Computed values

C3H14F2N2O13S2U2 (space group P2_1) by r2SCAN+rVV10 => mean net atomic charge of F from Bader analysis -0.74 e
intermetallic HfRh6Al5 (space group Cmmm) by DFT-r2SCAN => mean net atomic charge of Hf from Bader analysis 1.72 e, mean net atomic charge of Rh from Bader analysis -1.92 e, mean net atomic charge of Al from Bader analysis 1.96 e
Cu2ZnO4 (space group I41/amd) by DFT-r2SCAN => mean net atomic charge of Cu from Bader analysis 1.34 e, mean net atomic charge of Zn from Bader analysis 1.38 e, mean net atomic charge of O from Bader analysis -1.01 e
Hf4Ti2C3S3 (space group C2/c) by DFT-r2SCAN => mean net atomic charge of Hf from Bader analysis 1.89 e, mean net atomic charge of Ti from Bader analysis 1.61 e, mean net atomic charge of C from Bader analysis -2.21 e, mean net atomic charge of S from Bader analysis -1.39 e
rubidium potassium neptunium oxide RbK4Np3O12 (space group I4/mmm) by r2SCAN+U => mean net atomic charge of Rb from Bader analysis 0.87 e, mean net atomic charge of K from Bader analysis 0.88 e, mean net atomic charge of Np from Bader analysis 2.87 e, mean net atomic charge of O from Bader analysis -1.08 e
Fr3Br2F (space group Cmcm) by r2SCAN+rVV10 => mean net atomic charge of Fr from Bader analysis 0.86 e, mean net atomic charge of Br from Bader analysis -0.84 e, mean net atomic charge of F from Bader analysis -0.90 e
LaYAsSe (space group R3m) by r2SCAN+rVV10 => mean net atomic charge of La from Bader analysis 1.58 e, mean net atomic charge of Y from Bader analysis 1.79 e, mean net atomic charge of As from Bader analysis -1.87 e, mean net atomic charge of Se from Bader analysis -1.49 e
(C6H4O2)(C6I2F4) (space group P-1) by r2SCAN+rVV10 => mean net atomic charge of C from Bader analysis 0.34 e, mean net atomic charge of H from Bader analysis 0.10 e, mean net atomic charge of O from Bader analysis -1.14 e, mean net atomic charge of I from Bader analysis 0.29 e, mean net atomic charge of F from Bader analysis -0.69 e
calcium gallium iodide CaGa2I8 (space group C2/m) by r2SCAN+rVV10 => mean net atomic charge of Ca from Bader analysis 1.52 e, mean net atomic charge of Ga from Bader analysis 1.05 e, mean net atomic charge of I from Bader analysis -0.45 e
Sr2NiO3Cl (space group P4/nmm) by r2SCAN+U => mean net atomic charge of Sr from Bader analysis 1.60 e, mean net atomic charge of Ni from Bader analysis 1.35 e, mean net atomic charge of O from Bader analysis -1.25 e, mean net atomic charge of Cl from Bader analysis -0.81 e
CaCuScTe2S (space group Cmcm) by DFT-r2SCAN => mean net atomic charge of Ca from Bader analysis 1.50 e, mean net atomic charge of Cu from Bader analysis 0.29 e, mean net atomic charge of Sc from Bader analysis 1.73 e, mean net atomic charge of Te from Bader analysis -1.12 e, mean net atomic charge of S from Bader analysis -1.29 e
intermetallic Zr2IrPt (space group Pmc2_1) by DFT-r2SCAN => mean net atomic charge of Zr from Bader analysis 1.74 e, mean net atomic charge of Ir from Bader analysis -1.79 e, mean net atomic charge of Pt from Bader analysis -1.70 e
intermetallic Sc4RuPt2 (space group R-3m) by DFT-r2SCAN => mean net atomic charge of Sc from Bader analysis 1.56 e, mean net atomic charge of Ru from Bader analysis -1.37 e, mean net atomic charge of Pt from Bader analysis -2.44 e
lanthanum palladium aluminum silicide LaPd2Al4Si (space group P4/nmm) by DFT-r2SCAN => mean net atomic charge of La from Bader analysis 1.53 e, mean net atomic charge of Pd from Bader analysis -2.98 e, mean net atomic charge of Al from Bader analysis 1.58 e, mean net atomic charge of Si from Bader analysis -1.89 e
intermetallic La2NiIr3Al4 (space group P-4m2) by DFT-r2SCAN => mean net atomic charge of La from Bader analysis 1.59 e, mean net atomic charge of Ni from Bader analysis -1.06 e, mean net atomic charge of Ir from Bader analysis -3.08 e, mean net atomic charge of Al from Bader analysis 1.78 e
nickel palladium boride NiPdB (space group Fdd2) by DFT-r2SCAN => mean net atomic charge of Ni from Bader analysis 0.15 e, mean net atomic charge of Pd from Bader analysis -0.08 e, mean net atomic charge of B from Bader analysis -0.07 e
tin arsenide SnAs3 (space group R-3m) by DFT-r2SCAN => mean net atomic charge of Sn from Bader analysis 0.69 e, mean net atomic charge of As from Bader analysis -0.23 e
rubidium yttrium titanium telluride Rb3Y2TiTe6 (space group C2/m) by r2SCAN+rVV10 => mean net atomic charge of Rb from Bader analysis 0.77 e, mean net atomic charge of Y from Bader analysis 1.87 e, mean net atomic charge of Ti from Bader analysis 1.50 e, mean net atomic charge of Te from Bader analysis -1.26 e
strontium platinum oxide Sr2PtO4 (space group Cmce) by DFT-r2SCAN => mean net atomic charge of Sr from Bader analysis 1.60 e, mean net atomic charge of Pt from Bader analysis 1.54 e, mean net atomic charge of O from Bader analysis -1.18 e
niobium phosphide Nb5P3 (space group Pnma) by DFT-r2SCAN => mean net atomic charge of Nb from Bader analysis 0.93 e, mean net atomic charge of P from Bader analysis -1.54 e
intermetallic BaSr3Au3 (space group Cmcm) by DFT-r2SCAN => mean net atomic charge of Ba from Bader analysis 0.99 e, mean net atomic charge of Sr from Bader analysis 1.23 e, mean net atomic charge of Au from Bader analysis -1.56 e
MgCoRhSi (space group F-43m) by DFT-r2SCAN => mean net atomic charge of Mg from Bader analysis 1.61 e, mean net atomic charge of Co from Bader analysis -0.39 e, mean net atomic charge of Rh from Bader analysis -1.37 e, mean net atomic charge of Si from Bader analysis 0.15 e
Ce5Si3 (space group I4/mcm) by DFT-r2SCAN => mean net atomic charge of Ce from Bader analysis 0.95 e, mean net atomic charge of Si from Bader analysis -1.59 e
intermetallic TiV5 (space group C2/m) by DFT-r2SCAN => mean net atomic charge of Ti from Bader analysis 0.83 e, mean net atomic charge of V from Bader analysis -0.17 e
intermetallic LaAg3Zn2 (space group Cmcm) by DFT-r2SCAN => mean net atomic charge of La from Bader analysis 1.53 e, mean net atomic charge of Ag from Bader analysis -0.54 e, mean net atomic charge of Zn from Bader analysis 0.04 e
mercury indium iodide HgIn2I8 (space group C2/m) by r2SCAN+rVV10 => mean net atomic charge of Hg from Bader analysis 0.53 e, mean net atomic charge of In from Bader analysis 1.15 e, mean net atomic charge of I from Bader analysis -0.35 e
intermetallic BaCuZn (space group C2/m) by DFT-r2SCAN => mean net atomic charge of Ba from Bader analysis 1.09 e, mean net atomic charge of Cu from Bader analysis -0.67 e, mean net atomic charge of Zn from Bader analysis -0.42 e
RbLaMnWO6 (space group P2_1) by r2SCAN+U => mean net atomic charge of Rb from Bader analysis 0.84 e, mean net atomic charge of La from Bader analysis 2.20 e, mean net atomic charge of Mn from Bader analysis 1.58 e, mean net atomic charge of W from Bader analysis 3.16 e, mean net atomic charge of O from Bader analysis -1.30 e
iron rhodium antimonide FeRhSb6 (space group C2/m) by DFT-r2SCAN => mean net atomic charge of Fe from Bader analysis 0.07 e, mean net atomic charge of Rh from Bader analysis -0.61 e, mean net atomic charge of Sb from Bader analysis 0.09 e
copper zinc tungsten oxide CuZn3W4O16 (space group P2) by r2SCAN+U => mean net atomic charge of Cu from Bader analysis 1.37 e, mean net atomic charge of Zn from Bader analysis 1.46 e, mean net atomic charge of W from Bader analysis 3.18 e, mean net atomic charge of O from Bader analysis -1.15 e
CsSbO3 (space group R-3) by r2SCAN+rVV10 => mean net atomic charge of Cs from Bader analysis 0.87 e, mean net atomic charge of Sb from Bader analysis 3.00 e, mean net atomic charge of O from Bader analysis -1.29 e
intermetallic Ca2NiAl3 (space group P6_3/mmc) by DFT-r2SCAN => mean net atomic charge of Ca from Bader analysis 1.27 e, mean net atomic charge of Ni from Bader analysis -1.73 e, mean net atomic charge of Al from Bader analysis -0.27 e